Compound	Space group	Functional	ΔH_f [eV per atom]
orthorhombic Lu₂PbO₄	Cmcm	r²SCAN+rVV10	-3.05
hexagonal ZnRbAs	P6̄m2	DFT (r2SCAN)	-0.57